DFT results

Calculations on Rb5H4Cl (space group Immm) with HSE06 yield a computed E_gap of 4.2 eV. Calculations on Tl2PtNp3O12 (space group R-3m) with r²SCAN yield a mn* parallel to the (001) plane of 3.1 m0 and an electron effective mass along c of 1.4 m0.